Calculated properties

We ran r²SCAN+rVV10 on the ligand transfer F* + BCl3 → Cl* + BFCl2, which hands Cl to a top Y atom (originally bonded to 3 O and 3 F) on fluorinated Y2O3(111) surface of the bixbyite phase at a F coverage of 3.1 nm⁻² (lateral cell area of 1.94 nm²) and found that its Cl-Y distance at the transition state (a bond that the reaction forms) is 2.83 Å, its B-F distance at the transition state (a bond that the reaction forms) is 1.38 Å, its B-Cl distance at the transition state (a bond that the reaction breaks) is 2.00 Å, its F-Y distance at the transition state (a bond that the reaction breaks) is 4.61 Å and its lower bound on the transition state's imaginary frequency is 45 cm-1.